First-principles data

## orthorhombic Ba2SnO4 (No. 55), in the Ba2PtO4 lattice
HSE12 results
computed band gap: 4.31 eV

## Pd3CuAu2In6 (R-3)
PBEsol results
DOS near EF (about ±0.4 eV): 0.406 states/eV per atom
max. Γ phonon freq. (computed cell): 208.6 cm⁻¹
energy of mixing ΔE_mix (reference states: PdAuIn2 and PdCuIn2, both in space group P-3m1): 8.164 meV atom⁻¹